Relaxed structures from a DFT study of an O vacancy near the interface of GeO2 on Ge(001)

They can include metastable forms and reference structures, such as a clean host or a free molecule. Learned potentials proposed many of the starting structures, and made any amorphous part.

A periodic cell (Ge124H6O62, charge -1, net moment 1 μB), relaxed in r2SCAN:
192
Lattice="11.3532 0 0 0 11.3532 0 0.4811 -0.3806 28.5721" pbc="T T T"
O 4.985 4.844 0.116
H 4.332 9.308 0.061
O 5.826 0.512 0.551
O 3.151 2.819 0.83
O 8.579 8.232 0.779
H 11.142 5.425 1.02
Ge 7.216 1.347 1.297
Ge 2.034 7.426 1.269
Ge 9.765 9.473 1.307
Ge 1.967 1.64 1.464
Ge 4.271 4.024 1.517
Ge 10.173 4.358 1.523
Ge 3.852 9.172 1.488
Ge 7.439 7.116 1.629
Ge 0.19 8.382 2.645
Ge 2.931 5.628 2.75
Ge 3.042 11.17 2.728
Ge 8.598 11.179 2.654
Ge 0.164 2.746 2.757
Ge 5.907 2.768 2.816
Ge 5.725 8.351 2.851
Ge 8.719 5.593 3.009
Ge 10.055 1.258 4.093
Ge 4.479 1.251 4.168
Ge 1.533 4.193 4.198
Ge 1.503 9.865 4.153
Ge 7.173 9.853 4.174
Ge 7.241 4.159 4.305
Ge 4.383 6.904 4.275
Ge 10.195 7.04 4.259
Ge 2.999 2.717 5.54
Ge 8.685 2.683 5.602
Ge 2.942 8.412 5.585
Ge 8.657 8.447 5.576
Ge 11.444 11.244 5.594
Ge 5.792 5.533 5.709
Ge 0.174 5.577 5.688
Ge 5.837 11.246 5.668
Ge 1.543 1.323 6.976
Ge 10.072 4.131 7.037
Ge 7.244 7.015 7.018
Ge 4.374 9.815 7.024
Ge 7.263 1.305 7.067
Ge 4.37 4.096 7.072
Ge 1.582 6.998 7.079
Ge 10.043 9.84 7.054
Ge 2.947 -0.103 8.409
Ge 0.145 2.721 8.447
Ge 8.634 5.567 8.424
Ge 8.648 -0.107 8.505
Ge 5.818 2.706 8.473
Ge 2.979 5.554 8.491
Ge 5.808 8.408 8.451
Ge 11.471 8.401 8.458
Ge 4.359 1.294 9.856
Ge 10.084 1.319 9.901
Ge 1.535 4.134 9.898
Ge 7.223 4.167 9.864
Ge 4.415 6.979 9.895
Ge 10.036 6.973 9.865
Ge 1.557 9.825 9.85
Ge 7.203 9.824 9.905
Ge 5.738 -0.119 11.295
Ge 11.504 -0.135 11.284
Ge 2.974 2.716 11.305
Ge 8.65 2.776 11.282
Ge 5.813 5.551 11.322
Ge 11.442 5.554 11.287
Ge 2.979 8.417 11.282
Ge 8.623 8.383 11.305
Ge 7.15 1.377 12.623
Ge 1.581 1.253 12.714
Ge 4.365 4.155 12.747
Ge 1.52 6.994 12.652
Ge 10.078 9.803 12.691
Ge 10.045 4.167 12.769
Ge 7.212 6.967 12.756
Ge 4.36 9.818 12.777
Ge 8.571 -0.076 13.93
Ge 11.51 2.674 14.078
Ge 2.894 5.593 14.101
Ge 11.507 8.372 14.134
Ge 2.931 -0.148 14.247
Ge 5.777 2.73 14.169
Ge 8.649 5.619 14.226
Ge 5.783 8.385 14.177
Ge 10.021 1.228 15.372
Ge 7.34 9.815 15.426
Ge 1.53 4.106 15.507
Ge 4.432 1.23 15.63
Ge 7.181 4.182 15.597
Ge 4.215 7.056 15.582
Ge 10.124 7.026 15.656
Ge 1.467 9.783 15.693
Ge 8.88 2.863 16.758
Ge 10.862 10.795 16.789
Ge 5.988 -0.189 16.88
Ge 3.2 2.954 16.901
Ge 11.284 5.28 16.926
Ge 5.493 5.452 16.868
Ge 9.126 8.933 16.87
O 9.943 4.171 17.248
Ge 2.917 8.464 17.232
O 4.427 4.132 17.366
H 6.832 0.72 17.769
O 11.164 0.311 18.311
O 8.526 2.083 18.319
H 0.52 5.537 18.293
O 5.935 6.296 18.357
O 8.333 8.715 18.401
Ge 4.631 9.837 18.376
O 2.487 2.558 18.481
O 2.147 7.391 18.487
O 3.977 -0.11 19.25
O 10.711 7.63 19.16
O 7.114 4.018 19.634
O 5.439 8.826 19.612
O 1.311 9.716 19.602
Ge 5.083 7.077 19.729
Ge 0.956 7.998 19.683
Ge 8.516 2.967 19.82
Ge 11.305 10.82 19.85
O 10.056 3.75 20.035
Ge 9.13 8.33 20.047
Ge 2.861 3.095 20.101
O 4.206 4.22 20.137
O 9.886 10.019 20.375
O 1.491 3.976 20.727
Ge 5.829 4.448 20.752
Ge 4.115 0.312 20.925
O 0.537 0.691 20.961
O 5.904 6.174 21.095
O 3.186 1.758 21.168
O 8.256 1.904 21.183
O 5.795 0.635 21.333
Ge 11.212 3.858 21.336
O 1.252 7.549 21.377
O 3.557 10.343 21.911
Ge 6.762 1.875 22.089
O 10.883 5.372 22.11
O 6.059 3.478 22.184
O 5.653 8.446 22.506
Ge 11.477 1.028 22.614
O 10.907 2.679 22.578
Ge 0.423 6.741 22.691
O 10.286 -0.089 23.19
Ge 4.451 9.554 23.178
O 7.711 6.403 23.613
Ge 6.115 7.16 23.633
O 10.451 7.56 23.555
O 1.477 0.974 23.735
O 7.13 1.509 23.741
O 3.532 2.934 23.747
O 1.694 6.309 23.833
O 4.648 6.159 23.883
H 3.942 3.72 24.13
O 3.241 8.68 24.09
O 5.106 10.839 24.172
Ge 9.242 6.711 24.524
Ge 3.181 6.978 24.49
O 8.029 10.339 24.535
Ge 6.67 0.084 24.623
Ge 2.189 2.285 24.641
Ge 9.633 -0.293 24.802
O 1.027 3.566 24.886
O 10.037 5.238 25.07
O 6.053 8.201 25.073
H 9.597 0.987 25.613
O 10.49 9.759 25.575
Ge 11.243 4.325 25.951
O 8.734 7.589 25.968
O 2.821 1.594 26.122
O 3.087 6.718 26.227
O 6.535 0.641 26.281
Ge 7.085 7.968 26.443
O 1.715 10.225 26.459
O 10.388 3.022 26.776
O 0.478 7.754 26.943
Ge 11.553 9.47 26.896
Ge 2.686 0.166 27.091
O 0.848 5.127 27.194
O 6.379 6.568 27.215
Ge 1.758 6.633 27.395
O 6.893 9.392 27.445
O 4.236 10.772 27.418
Ge 5.978 10.904 27.514
O 8.095 4.324 27.649
Ge 9.361 3.224 28.195
Ge 6.935 5.413 28.409
O 10.823 9.937 28.426
O 1.805 0.587 28.544
O 8.63 1.642 28.517

A periodic cell (Ge124H6O62, charge -2), relaxed in r2SCAN:
192
Lattice="11.3532 0 0 0 11.3532 0 0.4811 -0.3806 28.5721" pbc="T T T"
O 4.953 4.81 0.114
H 4.206 9.336 0.053
O 5.72 0.626 0.554
O 3.099 2.822 0.824
O 8.541 8.217 0.783
H 11.081 5.436 1.02
Ge 7.152 1.366 1.328
Ge 1.97 7.44 1.345
Ge 9.713 9.472 1.322
Ge 1.931 1.633 1.467
Ge 4.219 4.019 1.522
Ge 3.792 9.177 1.498
Ge 10.125 4.374 1.562
Ge 7.408 7.109 1.66
Ge 0.131 8.401 2.684
Ge 3.002 11.177 2.741
Ge 8.536 11.175 2.654
Ge 0.122 2.74 2.75
Ge 5.856 2.785 2.84
Ge 2.889 5.623 2.764
Ge 5.68 8.354 2.838
Ge 8.684 5.604 3.048
Ge 10.009 1.256 4.083
Ge 4.439 1.251 4.175
Ge 1.492 4.181 4.196
Ge 7.125 9.844 4.175
Ge 1.459 9.882 4.162
Ge 7.199 4.168 4.321
Ge 4.349 6.906 4.269
Ge 10.16 7.048 4.284
Ge 2.96 2.712 5.537
Ge 8.648 2.682 5.594
Ge 2.905 8.417 5.566
Ge 8.615 8.447 5.577
Ge 11.402 11.253 5.593
Ge 5.753 5.544 5.712
Ge 0.142 5.571 5.683
Ge 5.797 11.243 5.663
Ge 1.511 1.318 6.971
Ge 10.04 4.127 7.025
Ge 7.217 7.011 7.016
Ge 4.337 9.81 7.012
Ge 10.005 9.841 7.038
Ge 7.227 1.302 7.05
Ge 4.333 4.093 7.055
Ge 1.556 7 7.051
Ge 2.92 -0.106 8.403
Ge 5.781 2.701 8.449
Ge 11.466 2.715 8.425
Ge 8.605 5.555 8.416
Ge 5.783 8.411 8.427
Ge 11.441 8.396 8.418
Ge 8.612 -0.11 8.479
Ge 2.942 5.554 8.457
Ge 4.343 1.291 9.848
Ge 7.192 4.143 9.845
Ge 4.395 6.966 9.84
Ge 10.021 6.97 9.832
Ge 1.513 9.817 9.818
Ge 10.045 1.312 9.863
Ge 1.51 4.129 9.856
Ge 7.173 9.829 9.88
Ge 11.461 -0.129 11.243
Ge 11.406 5.519 11.238
Ge 2.967 8.405 11.206
Ge 5.737 -0.111 11.29
Ge 2.949 2.725 11.271
Ge 8.605 2.731 11.261
Ge 5.781 5.539 11.274
Ge 8.609 8.392 11.254
Ge 1.54 6.94 12.539
Ge 1.535 1.273 12.652
Ge 7.16 1.339 12.685
Ge 4.373 4.128 12.72
Ge 10.003 4.12 12.715
Ge 7.195 6.965 12.667
Ge 4.329 9.812 12.705
Ge 10.037 9.82 12.659
Ge 11.546 8.37 13.942
Ge 8.591 -0.091 14.047
Ge 2.912 5.585 14.035
Ge 2.88 -0.148 14.134
Ge 11.431 2.623 14.055
Ge 8.579 5.57 14.119
Ge 5.75 8.354 14.073
Ge 5.773 2.727 14.2
Ge 1.487 4.101 15.385
Ge 10.121 7.016 15.356
Ge 7.158 9.821 15.439
Ge 10.084 1.176 15.541
Ge 4.159 7.141 15.489
Ge 1.515 9.696 15.517
Ge 4.352 1.196 15.569
Ge 7.166 4.22 15.649
Ge 9.028 8.801 16.616
Ge 11.281 5.364 16.733
Ge 3.081 2.907 16.808
Ge 8.929 2.93 16.801
Ge 5.344 5.491 16.802
Ge 10.963 10.531 16.797
Ge 5.792 11.117 16.929
O 4.389 4.042 17.117
Ge 2.587 8.191 17.127
O 10.016 4.238 17.275
H 6.695 0.684 17.759
H 0.575 5.863 18.013
O 11.649 0.033 18.253
O 8.881 8.055 18.251
Ge 4.259 9.752 18.275
O 8.585 2.23 18.411
O 2.389 2.558 18.417
O 5.494 6.222 18.416
Ge 10.623 8.355 18.749
O 3.89 -0.107 19.231
O 5.109 8.786 19.561
O 7.217 4.281 19.697
Ge 4.763 7.091 19.753
O 11.46 7.076 19.806
Ge 0.414 10.601 19.816
Ge 8.555 3.153 19.887
O 4.298 4.019 19.875
O 1.799 9.464 19.886
Ge 2.862 3.044 20.023
O 3.033 6.866 20.031
O 10.37 9.606 20.097
O 10.068 3.973 20.176
Ge 1.588 7.79 20.403
O 1.568 3.995 20.721
Ge 5.771 4.514 20.66
Ge 4.122 0.293 20.898
O 0.726 0.53 20.947
O 5.563 6.208 21.076
O 3.196 1.752 21.152
O 8.22 2.054 21.212
O 5.797 0.672 21.306
Ge 11.315 3.923 21.391
O 3.604 10.343 21.949
Ge 6.696 1.968 22.065
O 5.964 3.558 22.117
O 1.399 7.826 22.15
O 11.122 5.326 22.395
O 10.997 2.583 22.462
Ge 11.604 0.955 22.558
O 5.665 8.436 22.651
O 10.406 -0.167 23.13
Ge 0.48 6.724 23.122
Ge 4.461 9.586 23.254
O 1.557 0.947 23.732
O 7.043 1.623 23.735
O 3.497 3.008 23.794
O 7.678 6.418 23.83
O 10.421 7.511 23.832
Ge 6.111 7.228 23.86
H 3.862 3.817 24.175
O 4.665 6.221 24.153
O 5.121 10.901 24.199
O 1.699 6.283 24.333
O 3.292 8.743 24.253
O 8.057 10.445 24.437
Ge 6.687 0.164 24.609
Ge 9.682 -0.254 24.724
Ge 2.178 2.285 24.664
Ge 9.199 6.679 24.766
Ge 3.217 7.07 24.762
O 0.919 3.471 24.912
O 6.113 8.338 25.238
O 9.98 5.187 25.258
H 9.689 1.071 25.462
O 10.411 9.802 25.632
O 2.803 1.597 26.148
Ge 11.262 4.294 26.053
O 8.729 7.584 26.201
O 6.596 0.646 26.295
O 3.168 6.925 26.514
O 1.669 10.223 26.451
Ge 7.085 8.015 26.637
O 10.421 2.998 26.901
Ge 11.508 9.476 26.917
O 11.784 7.754 26.98
Ge 2.67 0.144 27.084
O 0.943 5.113 27.219
O 6.324 6.597 27.311
O 4.237 10.756 27.338
Ge 1.727 6.676 27.512
Ge 5.965 10.948 27.528
O 6.911 9.451 27.618
O 8.059 4.32 27.659
Ge 9.316 3.227 28.253
Ge 6.899 5.389 28.455
O 10.797 9.941 28.455
O 1.804 0.536 28.551
O 8.59 1.644 28.557

A periodic cell (Ge124H6O62, charge -2), relaxed in r2SCAN:
192
Lattice="11.3532 0 0 0 11.3532 0 0.4811 -0.3806 28.5721" pbc="T T T"
O 5.026 4.755 0.129
H 4.289 9.287 0.054
O 5.728 0.607 0.571
O 3.137 2.829 0.816
O 8.565 8.234 0.798
H 11.107 5.423 0.997
Ge 7.16 1.37 1.326
Ge 2.002 7.433 1.317
Ge 9.737 9.481 1.345
Ge 1.946 1.653 1.439
Ge 4.258 4.009 1.539
Ge 3.837 9.168 1.49
Ge 10.159 4.363 1.554
Ge 7.449 7.118 1.685
Ge 0.176 8.406 2.682
Ge 3.034 11.184 2.702
Ge 8.573 11.199 2.661
Ge 0.17 2.754 2.765
Ge 2.935 5.633 2.761
Ge 5.892 2.785 2.863
Ge 5.722 8.364 2.854
Ge 8.737 5.606 3.052
Ge 10.06 1.269 4.092
Ge 4.47 1.247 4.176
Ge 1.546 4.198 4.207
Ge 1.517 9.894 4.155
Ge 7.173 9.861 4.185
Ge 7.254 4.173 4.329
Ge 4.399 6.912 4.277
Ge 10.215 7.052 4.292
Ge 3.018 2.729 5.548
Ge 8.713 2.697 5.605
Ge 2.968 8.434 5.567
Ge 8.677 8.468 5.583
Ge 0.109 11.268 5.596
Ge 0.21 5.592 5.703
Ge 5.817 5.556 5.721
Ge 5.848 11.258 5.675
Ge 1.571 1.339 6.982
Ge 10.111 4.141 7.039
Ge 7.282 7.031 7.024
Ge 4.403 9.819 7.028
Ge 7.295 1.315 7.057
Ge 4.404 4.109 7.072
Ge 1.633 7.025 7.067
Ge 10.076 9.855 7.051
Ge 2.988 -0.085 8.405
Ge 8.693 5.59 8.42
Ge 0.174 8.424 8.44
Ge 8.687 -0.091 8.494
Ge 0.194 2.746 8.454
Ge 5.863 2.719 8.46
Ge 3.025 5.582 8.477
Ge 5.857 8.425 8.454
Ge 4.417 1.306 9.846
Ge 7.281 4.18 9.839
Ge 10.125 6.988 9.849
Ge 1.601 9.847 9.847
Ge 10.139 1.323 9.884
Ge 1.604 4.166 9.889
Ge 4.468 6.991 9.888
Ge 7.262 9.841 9.902
Ge 8.72 2.791 11.246
Ge 0.212 -0.103 11.289
Ge 5.787 -0.113 11.288
Ge 3.045 2.739 11.285
Ge 5.878 5.553 11.296
Ge 11.538 5.589 11.286
Ge 8.719 8.405 11.271
Ge 3.051 8.456 11.265
Ge 7.221 1.394 12.58
Ge 1.674 1.28 12.703
Ge 4.452 4.153 12.742
Ge 10.142 4.162 12.723
Ge 1.637 7.025 12.654
Ge 7.297 6.988 12.675
Ge 10.159 9.816 12.698
Ge 4.412 9.844 12.795
Ge 8.64 -0.031 13.903
Ge 0.264 2.7 14.066
Ge 8.704 5.597 14.11
Ge 3.066 5.656 14.099
Ge 5.843 8.34 14.104
Ge 0.313 8.44 14.143
Ge 5.87 2.707 14.162
Ge 2.951 -0.143 14.283
Ge 7.304 9.868 15.319
Ge 10.133 1.23 15.356
Ge 1.669 4.167 15.457
Ge 7.3 4.174 15.548
Ge 10.205 6.977 15.473
Ge 4.516 1.227 15.65
Ge 4.284 7.163 15.65
Ge 1.704 9.664 15.869
Ge 9.199 8.936 16.516
Ge 9.005 2.877 16.742
Ge 10.962 10.723 16.698
Ge 11.361 5.302 16.828
Ge 5.668 5.519 16.806
Ge 3.37 3.069 16.881
Ge 5.875 10.966 16.943
O 10.155 4.087 17.309
O 4.545 4.279 17.458
Ge 2.576 7.853 17.579
H 6.741 0.425 17.914
O 8.436 8.677 18.099
H 0.576 5.766 18.154
O 6.446 6.324 18.209
O 10.676 0.104 18.325
O 8.533 2.124 18.291
Ge 4.434 9.466 18.331
O 2.549 2.583 18.389
O 3.846 10.951 19.198
O 1.981 7.112 19.278
O 6.793 3.817 19.521
O 5.482 8.675 19.6
O 0.771 9.528 19.611
Ge 6.524 7.271 19.687
O 10.38 7.266 19.746
Ge 8.881 8.24 19.744
Ge 8.312 2.959 19.788
Ge 10.818 10.66 19.863
Ge 2.689 3.039 20.062
Ge 0.673 7.852 20.113
O 9.67 3.977 20.211
O 3.935 4.25 20.31
O 9.402 9.794 20.473
O 1.199 3.793 20.572
Ge 5.625 4.431 20.682
Ge 3.953 0.186 20.812
O 11.406 0.547 20.938
O 2.929 1.586 21.009
O 5.97 6.13 20.969
O 8.07 1.832 21.111
O 5.595 0.623 21.271
Ge 10.996 3.869 21.343
O 0.917 7.848 21.857
O 3.455 10.238 21.875
Ge 6.576 1.849 22.027
O 5.925 3.476 22.133
O 10.889 5.354 22.227
Ge 11.187 0.987 22.601
O 10.686 2.655 22.556
O 5.623 8.381 22.627
Ge 11.614 6.722 22.992
Ge 4.345 9.494 23.159
O 10.004 -0.085 23.264
O 1.246 0.906 23.646
O 3.313 2.84 23.578
O 6.965 1.455 23.676
O 7.558 6.337 23.828
Ge 5.991 7.141 23.833
O 10.236 7.489 23.781
H 3.766 3.602 23.96
O 4.531 6.129 24.002
O 1.556 6.262 24.096
O 3.141 8.636 24.098
O 4.962 10.796 24.158
Ge 2.019 2.19 24.544
Ge 6.507 0.072 24.622
Ge 3.079 6.973 24.617
O 7.856 10.306 24.651
Ge 9.074 6.628 24.76
Ge 9.46 -0.327 24.908
O 0.891 3.484 24.871
O 9.926 5.163 25.21
O 5.909 8.199 25.245
O 10.388 9.735 25.614
H 9.439 0.936 25.746
O 2.733 1.494 25.983
Ge 11.203 4.266 26.013
O 8.599 7.555 26.172
O 6.361 0.682 26.263
O 3.053 6.809 26.362
O 1.635 10.174 26.488
Ge 6.957 7.998 26.613
O 10.379 2.966 26.861
Ge 11.465 9.434 26.926
O 11.732 7.713 26.987
Ge 2.589 0.151 27.071
O 0.868 5.084 27.19
O 6.255 6.615 27.406
Ge 1.688 6.63 27.477
O 6.833 9.479 27.53
O 4.136 10.785 27.463
Ge 5.874 10.969 27.549
O 8.115 4.39 27.654
Ge 9.319 3.233 28.246
O 1.733 0.676 28.501
O 8.537 1.671 28.523
Ge 6.927 5.401 28.49
O 10.78 9.946 28.455

A periodic cell (Ge124H6O62, charge -2), relaxed in r2SCAN:
192
Lattice="11.3532 0 0 0 11.3532 0 0.4811 -0.3806 28.5721" pbc="T T T"
O 4.937 4.861 0.146
H 4.271 9.291 0.06
O 5.92 0.36 0.53
O 8.54 8.261 0.8
O 3.105 2.834 0.855
H 11.104 5.439 1.046
Ge 7.21 1.31 1.292
Ge 2.004 7.413 1.302
Ge 9.735 9.491 1.31
Ge 1.912 1.656 1.468
Ge 4.237 4.03 1.537
Ge 10.129 4.372 1.539
Ge 3.803 9.173 1.491
Ge 7.382 7.128 1.586
Ge 0.154 8.385 2.648
Ge 2.989 11.176 2.721
Ge 8.584 11.184 2.684
Ge 5.874 2.743 2.793
Ge 0.122 2.764 2.775
Ge 2.902 5.631 2.78
Ge 5.685 8.359 2.842
Ge 8.654 5.612 2.995
Ge 10.024 1.273 4.114
Ge 4.432 1.255 4.161
Ge 1.494 4.205 4.217
Ge 1.456 9.873 4.155
Ge 7.133 9.857 4.177
Ge 7.195 4.155 4.286
Ge 4.352 6.92 4.283
Ge 10.137 7.052 4.252
Ge 2.963 2.726 5.548
Ge 8.64 2.699 5.603
Ge 2.9 8.425 5.585
Ge 8.612 8.457 5.585
Ge 11.409 11.254 5.605
Ge 5.755 5.534 5.701
Ge 0.121 5.596 5.688
Ge 5.791 11.256 5.664
Ge 1.505 1.332 6.982
Ge 10.024 4.148 7.037
Ge 7.197 7.016 7.015
Ge 4.328 9.83 7.023
Ge 7.215 1.322 7.066
Ge 4.333 4.114 7.077
Ge 1.533 7.017 7.079
Ge 10 9.855 7.061
Ge 2.906 -0.09 8.416
Ge 11.453 2.736 8.44
Ge 8.586 5.579 8.428
Ge 5.759 8.418 8.439
Ge 8.602 -0.086 8.506
Ge 5.778 2.724 8.483
Ge 2.935 5.575 8.489
Ge 11.43 8.421 8.469
Ge 4.314 1.312 9.859
Ge 10.04 1.342 9.903
Ge 1.491 4.148 9.884
Ge 7.185 4.182 9.883
Ge 4.361 7.012 9.898
Ge 9.983 6.99 9.862
Ge 1.513 9.85 9.867
Ge 7.153 9.834 9.888
Ge 5.693 -0.115 11.281
Ge 11.457 -0.103 11.296
Ge 2.918 2.731 11.3
Ge 8.621 2.791 11.307
Ge 5.765 5.585 11.314
Ge 11.393 5.564 11.266
Ge 2.933 8.448 11.309
Ge 8.575 8.409 11.297
Ge 7.116 1.356 12.61
Ge 1.445 7.008 12.636
Ge 1.528 1.285 12.739
Ge 4.307 4.187 12.716
Ge 10.026 9.828 12.689
Ge 10.034 4.191 12.789
Ge 7.162 7.006 12.751
Ge 4.32 9.864 12.803
Ge 8.534 -0.07 13.965
Ge 5.727 2.737 14.088
Ge 11.489 2.705 14.147
Ge 2.821 5.613 14.071
Ge 11.441 8.392 14.125
Ge 8.614 5.654 14.198
Ge 5.734 8.414 14.193
Ge 2.875 -0.102 14.284
Ge 9.968 1.251 15.42
Ge 7.137 4.173 15.474
Ge 4.136 7.061 15.53
Ge 7.272 9.849 15.477
Ge 4.377 1.349 15.623
Ge 1.527 4.163 15.576
Ge 10.044 7.077 15.668
Ge 1.419 9.757 15.692
Ge 5.55 5.527 16.715
Ge 5.897 -0.092 16.84
Ge 8.805 2.927 16.751
Ge 10.846 10.808 16.812
Ge 11.227 5.345 16.933
Ge 3.281 3.117 17.004
Ge 9.044 8.957 16.961
O 9.886 4.226 17.219
Ge 2.901 8.454 17.236
O 4.512 4.295 17.49
H 6.767 0.774 17.748
O 6.331 6.671 17.758
O 11.374 0.371 18.247
O 8.366 2.251 18.327
H 0.405 5.628 18.32
Ge 4.603 9.866 18.311
O 2.152 7.412 18.522
O 2.607 2.645 18.567
O 8.331 8.616 18.552
O 10.78 7.768 19.241
O 3.911 -0.142 19.254
Ge 6.684 7.449 19.41
O 5.505 8.855 19.388
O 1.401 9.761 19.721
Ge 1.049 8.041 19.772
Ge 11.445 10.933 19.816
Ge 8.459 3.069 19.871
O 7.092 4.173 19.895
O 10.059 3.751 20.047
Ge 2.947 3.111 20.228
Ge 9.34 8.508 20.246
O 9.909 10.264 20.182
O 4.232 4.29 20.338
O 1.504 3.898 20.826
Ge 4.148 0.215 20.937
O 0.6 0.786 20.97
O 8.272 1.849 21.107
Ge 5.806 4.4 21.108
O 3.317 1.722 21.211
O 5.871 0.398 21.274
Ge 11.202 3.842 21.37
O 1.272 7.545 21.456
O 6.008 5.941 21.79
Ge 6.818 1.641 22.048
O 3.55 10.316 21.975
O 10.893 5.372 22.117
O 5.965 3.13 22.289
O 5.587 8.337 22.415
Ge 11.46 1.032 22.624
O 10.833 2.663 22.604
Ge 0.411 6.732 22.76
O 10.31 -0.161 23.146
Ge 4.476 9.43 23.177
Ge 6.043 6.853 23.355
O 10.422 7.55 23.581
O 7.325 1.225 23.654
O 7.748 6.268 23.68
O 1.443 0.978 23.756
O 3.503 2.982 23.792
O 4.505 6.014 23.964
O 1.619 6.312 23.961
H 3.767 3.874 24.061
O 3.214 8.643 24.109
O 5.159 10.708 24.19
Ge 9.21 6.684 24.549
Ge 6.74 -0.097 24.613
Ge 3.157 6.955 24.556
O 8.105 10.154 24.598
Ge 2.171 2.289 24.652
Ge 9.68 10.956 24.772
O 0.996 3.546 24.913
O 6.01 7.993 24.853
O 10.071 5.255 25.136
O 10.639 9.714 25.527
H 9.627 0.887 25.578
Ge 11.246 4.319 25.996
O 8.687 7.568 25.995
O 2.794 1.544 26.11
O 6.586 0.547 26.247
O 3.043 6.793 26.316
Ge 6.971 7.858 26.264
O 1.779 10.101 26.617
O 10.383 3.011 26.813
Ge 11.551 9.433 26.952
Ge 2.661 0.156 27.126
O 6.301 6.473 27.116
O 11.748 7.716 27.14
O 0.876 5.081 27.249
O 6.693 9.249 27.317
Ge 1.731 6.614 27.461
Ge 5.975 10.839 27.478
O 4.23 10.88 27.543
O 8.043 4.273 27.676
Ge 9.339 3.211 28.211
Ge 6.884 5.412 28.359
O 10.737 9.976 28.42
O 1.737 0.642 28.54
O 8.639 1.618 28.536
